Simulation summary

According to DD-PBE0 on HSE06 geometries, interstitial nitrogen adjacent to substitutional bismuth in diamond cubic Si (charge +1, spin 1/2, about Cs symmetry, nucleus: Si with 1 N at 1.73 Å and 3 Si at 2.30 to 2.56 Å, with the most spin) (remark: sensitive to the k-mesh; the isotropic part lacks core polarization) has an isotropic hyperfine interaction with the ²⁹Si nucleus of -88.2 MHz and an A_dip(²⁹Si) (A∥ = A_iso + 2A_dip) of -35.6 MHz.
At the DFT-HSE06 level, nickel incorporated on the silicon sublattice in 3C-SiC (3C polytype, charge 0, spin 1, about Cs symmetry, nucleus: Si with 4 C at 1.88 to 1.90 Å, 3.09 Å from the atom with the most spin) (remark: the isotropic part lacks core polarization) shows an isotropic hyperfine interaction with the ²⁹Si nucleus of -7.70 MHz and an A_dip(²⁹Si) (A∥ = A_iso + 2A_dip) of 0.30 MHz.